{"compound": "LiMgOs2O6", "space_group": "R32", "method": "r2SCAN meta-GGA", "remark": "doubtful: it includes the strain energy of another functional's geometry", "energy relative to the composition-weighted average of LiOsO3 and MgOsO3 in their R-3c forms [meV per atom]": -8.383}